Crystal & Symmetry & System & Theory & Remark & Result \\
\hline
Sc6Ag5AuAl6 & P3 & - & PET-OMAD-S (machine-learned potential) & - & atomic volume 18.2 Å³ per atom \\
Hf2SnS5Se & P3m1 & point defect Br_Se, 1/4 substitution & vdW-DF2 & doubtful: it includes the strain energy of another functional's geometry & energy of substitution -0.06 eV \\
TiWSi & Pnma & (001) surface, 8.0 Å film & r2SCAN+SOC & - & work function φ 4.53 eV \\
PtAg3 & Pm-3m & point defect Re_Ag, 1/24 substitution & MS-B86bl & doubtful: it includes the strain energy of another functional's geometry & energy of substitution 1.73 eV \\
Cs2NbBr2I4 & I4/mmm & point defect Bi_Nb, 1/4 substitution & DFT-HSE06 & doubtful: it includes the strain energy of another functional's geometry & energy of substitution 0.13 eV \\
cristobalite-type GeO2 & P4_12_12 & point defect Co_Ge, 1/8 substitution & DFT (LDA) & - & total magnetization of the cell 5 μ_B; maximum local spin moment 3.055 μ_B \\
Y2Ni4AuAs3 & P-4m2 & neutral point defect Y_Ni (site 1 of 3), 30-atom supercell, referenced to the pure elements & DFT-HSE06 & doubtful: it includes the strain energy of another functional's geometry & defect formation enthalpy ΔH_f 1.00 eV \\
ScCoCuIn & F-43m & (1 1 0) slab, 4.4-Å-thick slab & N12 & - & total magnetic moment per atom 0.01 Bohr magnetons per atom \\
ZrNi3Zn2 & P-3m1 & (10-10) slab, 3.6-Å-thick slab & AM05 & doubtful: it includes the strain energy of another functional's geometry & γ_surf 2.38 J m⁻² \\
Ti2TaFe & P4/mmm & (1 1 0) slab, 6.3-Å-thick slab & r2SCAN+rVV10 & - & work function φ 4.38 eV \\
HfZrS4 & C2/m & two-dimensional structure, 1-layer-thick film & HSE06+D3 & - & cleavage energy 0.24 J m⁻² \\
post-perovskite NaZnF3 & Cmcm & neutral Zn-on-Na antisite, 30-atom cell & DFT-PBEsol & doubtful & total magnetization of the cell 0.408 μ_B; maximum local spin moment 0.148 μ_B \\
Rh4Cu5 & I4/mmm & neutral point defect Cu_Rh, 27 atoms/cell & DFT-PBEsol & - & electronic density of states near the Fermi level (within about 0.4 eV) 1.055 states/eV per atom \\
Y2GeCl2 & R-3m & neutral point defect H_i, 35-atom supercell, referenced to the pure elements & DFT (LDA) & doubtful: it includes the strain energy of another functional's geometry & defect formation enthalpy ΔH_f -0.07 eV \\
CoPtNi6 & P-6m2 & neutral point defect V_Ni (site 1 of 2), 24-atom supercell, referenced to the pure elements & DFT-r2SCAN & - & defect formation enthalpy ΔH_f 1.17 eV \\
FrLuS2 & R-3m & (11-20) slab, 6.0-Å-thick slab & DFT-r2SCAN & - & γ_surf 0.62 J m⁻² \\
MgCd3S4 & P-4m2 & - & DFT-HSE06 & - & atomic volume 24.8 Å³ per atom \\
c-Zr3N4 & - & point defect Co_Zr, 1/12 substitution & DFT-r2SCAN & - & unit-cell parameter a 6.761 Å; average distance from the dopant site to its 8 nearest neighbors 2.286 Å; relative change in volume per atom -0.714 % \\
Sr2MgSb2 & Cmc2_1 & (0 1 0) slab, 8.8-Å-thick slab & HSEsol & - & calculated energy gap 1.33 eV \\
Ta7Mo & R-3m & - & EAM (force field) & - & shear modulus (VRH average) 73.44 GPa; isotropic Young's modulus in the Voigt–Reuss–Hill (VRH) scheme 196.3 GPa; C11 306.8 GPa; C12 152.8 GPa; C13 140.3 GPa; C33 317.5 GPa \\
Ni2Cu & I4_1/amd & (0 0 1) slab, 5.2-Å-thick slab & DFT-r2SCAN & - & mean nearest-neighbour (NN) spacing 2.435 Å; z_max − z_min of the slab's atomic positions 3.495 Å; smallest interatomic separation 2.415 Å \\
Ni2SiO4 & Fd-3m & point defect Cu_Ni, 1/8 substitution & DFT-HSE06 & - & energy of substitution 2.10 eV \\
MgHg2Te3 & Cc & point defect Sb_Te (site 1 of 3), 1/18 substitution & DFT-HSE06 & - & calculated widest band gap in the vicinity of the Fermi level 0.894 eV; calculated energy gap between occupied and unoccupied states 0.000 eV \\
CaCuPtGe2 & I-4m2 & - & DFT-HSE06 & - & electronic density of states near the Fermi level (within about 0.2 eV) 0.371 states/eV per atom \\
SiSe & Cmc21 & sheet, 2 layers & r2SCAN+D4 & - & conduction band minimum below the vacuum level 4.15 eV \\
ScNbCo2 & P4/mmm & (1 1 0) slab, 6.4-Å-thick slab & PET-OMat-S (machine-learned potential) & - & γ_surf 1.57 J m⁻² \\
SrSnS2 & Pmn2_1 & (1 0 0) slab, 8.3-Å-thick slab & SevenNet-l3i5 (machine-learned potential) & - & γ_surf 0.36 J m⁻² \\
HfP2S6 & Fdd2 & point defect Si_P, 1/8 substitution & SevenNet-0 (machine-learned potential) & - & energy of substitution -0.52 eV \\
Li3CuCl4 & R3m & (11-20) slab, 9.5-Å-thick slab & HISS & doubtful: it includes the strain energy of another functional's geometry & γ_surf 0.21 J m⁻² \\
FeCo7Ni2 & P3m1 & - & DFT-PBEsol & - & electronic density of states near the Fermi level (within about 0.4 eV) 1.039 states/eV per atom; DOS spin polarization near E_F -43.42 %; maximum local spin moment 2.272 μ_B \\
Bi2O2Se & I4/mmm & Ag substituting for Bi, 1 in 10 & PBEsol+D3 & doubtful: it includes the strain energy of another functional's geometry & energy of substitution 3.85 eV \\
In2Ga2P3As & - & (11-20) film, about 10 Å thick (on the ordered crystal's own axes), with N for the outermost As & HISS & - & calculated energy gap 2.25 eV \\